Simulation summary

[LAK with a full core hole on r2SCAN geometries] In-Ga-O in the amorphous phase (In:Ga at. ratio 2:1), O atom (neighbours In at 2.08 Å (which has 6 O), In at 2.12 Å (6 O), In at 2.19 Å (6 O)), defect-free, quenched sample 8, 1 eV broadening, energy scale calibrated to ZnO's measured peak (remark: such values missed their lab check; a learned potential made the glass): O K-edge absorption onset at a cross section of 0.25 Mb = 531.18 eV, E_centroid (O K-edge XAS, 528–548 eV) = 538.39 eV, oxygen K-edge absorption peak energy (1st of 3 peaks) = 532.8 eV, energy of the 2nd of 3 maxima in the oxygen K-edge X-ray absorption spectrum = 539.1 eV, position of the 3rd of 3 oxygen K-edge X-ray absorption peaks = 547.4 eV
[r2SCAN with half a core hole] low-density amorphous InGaZnO4 (4.75 g/cm³), mean spectrum of 8 random O atoms, defect-free, quenched sample 5, 1 eV broadening, energy scale calibrated to ZnO's measured peak (remark: such values missed their lab check; a learned potential made the glass): O K-edge absorption onset at a cross section of 0.25 Mb = 532.18 eV, E_centroid (O K-edge XAS, 528–548 eV) = 538.98 eV, O K-edge absorption peak energy (single peak) = 536.2 eV
[LAK with a full core hole on r2SCAN geometries] In-Zn-O in the amorphous phase (In:Zn at. ratio 5:1), mean spectrum of 8 random O atoms, defect-free, quenched sample 1, 1 eV broadening, energy scale calibrated to ZnO's measured peak (remark: such values missed their lab check; a learned potential made the glass): O K-edge absorption onset at a cross section of 0.25 Mb = 531.37 eV, E_centroid (O K-edge XAS, 528–548 eV) = 538.21 eV, oxygen K-edge absorption peak energy (1st of 2 peaks) = 533.1 eV, energy of the 2nd of 2 maxima in the oxygen K-edge X-ray absorption spectrum = 537.2 eV
[r2SCAN with half a core hole] amorphous In-Ga-Zn oxide (In:Ga:Zn = 2:3:1), O atom (of a hydroxyl; neighbours Ga at 1.91 Å (which has 5 O), In at 2.37 Å (6 O); H at 0.974 Å; 0.97 Å from the defect) at interstitial H (charge +1; as a hydroxyl; nearest metals Ga at 2.3 Å, Ga at 2.6 Å, In at 2.6 Å, In at 3.0 Å and Ga at 3.0 Å), 1 eV broadening, energy scale calibrated to ZnO's measured peak (remark: such values missed their lab check; a learned potential made the glass): O K-edge absorption onset at a cross section of 0.25 Mb = 533.22 eV, E_centroid (O K-edge XAS, 528–548 eV) = 539.92 eV, oxygen K-edge absorption peak energy (1st of 3 peaks) = 534.8 eV, energy of the 2nd of 3 maxima in the oxygen K-edge X-ray absorption spectrum = 538.9 eV, position of the 3rd of 3 oxygen K-edge X-ray absorption peaks = 540.7 eV